First-principles data

reaction 1/2 [Cu(iPr-amd)]2(g) + 2 [AlH(CH3)2]2(g) → CuAl(s) + Al(iPr-amd)(CH3)2(g) + 2 Al(CH3)3(g) + 2 H2(g), iPr-amd: N,N'-diisopropylacetamidinate by r2SCAN+rVV10//rev-vdW-DF2 (remark: this method missed its lab check, putting depositions too far uphill) → ΔEel for the reaction -1.23 eV, Gibbs reaction energy at 200 °C, all gases at 1 bar each -3.06 eV, Gibbs reaction energy at 300 °C, all gases at 1 bar each -3.41 eV, Gibbs reaction energy at 400 °C, all gases at 1 bar each -3.76 eV
reaction Cu(P(CH3)3)Cp(g) + 25/2 O3(g) → Cu(s) + P(CH3)3(g) + 5 CO2(g) + 25/2 O2(g) + 5/2 H2O(g) by r2SCAN+rVV10//rev-vdW-DF2 (remark: this method missed its lab check, putting depositions too far uphill) → ΔEel for the reaction -49.07 eV, Gibbs reaction energy at 200 °C, all gases at 1 bar each -53.90 eV, Gibbs reaction energy at 300 °C, all gases at 1 bar each -54.95 eV, Gibbs reaction energy at 400 °C, all gases at 1 bar each -55.98 eV
reaction Ru(hfac)2(CO)2(g) + 5/2 CH3OH(g) + 6 O2(g) → Ru(s) + 6 CO2(g) + 17/2 CO(g) + 12 HF(g), hfac: hexafluoroacetylacetonate by rev-vdW-DF2 (remark: this method missed its lab check, putting depositions too far uphill) → ΔEel for the reaction -19.84 eV, Gibbs reaction energy at 200 °C, all gases at 1 bar each -33.00 eV, Gibbs reaction energy at 300 °C, all gases at 1 bar each -35.53 eV, Gibbs reaction energy at 400 °C, all gases at 1 bar each -38.06 eV
reaction Ti(N(CH3)2)3Cp(g) + 25/8 SiH2I2(g) → TiSi(s) + SiI4(g) + 3 CH3NCH2(g) + 5/2 C2H4(g) + 9/8 SiI2(g) + 17/8 H2(g) by RPBE//rev-vdW-DF2 (remark: this method missed its lab check, putting depositions too far uphill) → ΔEel for the reaction 4.18 eV, Gibbs reaction energy at 200 °C, all gases at 1 bar each -0.07 eV, Gibbs reaction energy at 300 °C, all gases at 1 bar each -0.89 eV, Gibbs reaction energy at 400 °C, all gases at 1 bar each -1.70 eV
gas-to-solid reaction Mo(N(CH3)2)4(g) + 6 SiH2I2(g) → MoSi2(s) + 4 SiHI3(g) + 4 CH3NCH2(g) + 6 H2(g) by RPBE//rev-vdW-DF2 (remark: this method missed its lab check, putting depositions too far uphill) → ΔEel for the reaction 1.08 eV, Gibbs reaction energy at 200 °C, all gases at 1 bar each -3.86 eV, Gibbs reaction energy at 300 °C, all gases at 1 bar each -4.72 eV, Gibbs reaction energy at 400 °C, all gases at 1 bar each -5.60 eV
reaction Ir(hfac)(CO)2(g) + 3 O3(g) + 9/2 H2(g) → Ir(s) + CF3CHO(g) + CO2(g) + 3 CO(g) + 3 O2(g) + CH4(g) + H2O(g) + 3 HF(g), hfac: hexafluoroacetylacetonate by RPBE//rev-vdW-DF2 (remark: this method missed its lab check, putting depositions too far uphill) → ΔEel for the reaction -11.61 eV, Gibbs reaction energy at 200 °C, all gases at 1 bar each -14.98 eV, Gibbs reaction energy at 300 °C, all gases at 1 bar each -15.77 eV, Gibbs reaction energy at 400 °C, all gases at 1 bar each -16.54 eV
reaction Sc(Me-amd)Cp2(g) + 2 SiHCl3(g) → ScSi(s) + SiCl4(g) + 5/2 CpH(g) + 1/4 C2H2(g) + HCN(g) + 5/4 H2(g) + 1/2 N2(g) + 2 HCl(g), Me-amd: N,N'-dimethylacetamidinate by r2SCAN+rVV10//rev-vdW-DF2 (remark: this method missed its lab check, putting depositions too far uphill) → ΔEel for the reaction 8.21 eV, Gibbs reaction energy at 200 °C, all gases at 1 bar each 4.04 eV, Gibbs reaction energy at 300 °C, all gases at 1 bar each 3.29 eV, Gibbs reaction energy at 400 °C, all gases at 1 bar each 2.55 eV
the reaction Ni(Me-amd)2(g) + 4 H2O2(g) → Ni(s) + 4 CO2(g) + 4 HCN(g) + 11 H2(g), Me-amd: N,N'-dimethylacetamidinate by RPBE//rev-vdW-DF2 (remark: this method missed its lab check, putting depositions too far uphill) → ΔEel for the reaction -5.18 eV, Gibbs reaction energy at 200 °C, all gases at 1 bar each -16.17 eV, Gibbs reaction energy at 300 °C, all gases at 1 bar each -17.94 eV, Gibbs reaction energy at 400 °C, all gases at 1 bar each -19.73 eV